FeB-type titanium monosilicide, +1% strain applied along the [010] axis by GGA-PBEsol (remark: without LO-TO splitting) -> top optical phonon 457 cm-1
InGaSe2, 2D form, biaxially strained in plane by -0.75% by GGA-PBEsol -> mean electron mass 0.16 m_e
SnGe (R3m), -1.6% biaxial strain in the (0001) plane by MACE-MPA-0 (machine-learned potential) -> volume 28.6 Å³/atom
Li2FCl (P4/mmm) by GGA-PBEsol -> mean electron mass 0.53 m_e
PbMgF4 (Pmn21) by GGA-PBE -> calculated band gap 4.53 eV
SnSe (stannous selenide), 2D form by optB86b-vdW (remark: doubtful) -> mean electron mass 0.11 m_e
Ti2TaVC4 (C2/m), -3% isotropic strain within the (001) plane by GGA-PBEsol -> lattice constant a 9.786 Å, lattice constant b 2.953 Å, lattice constant c 5.347 Å, density 8.200 g/cm³, mean distance to the nearest neighbour 2.084 Å, shortest distance from Ti to its first shell of neighbours 2.084 Å
K4Cd2CS2 (P4/mmm) by GGA-PBE -> energy of formation -0.01 eV/atom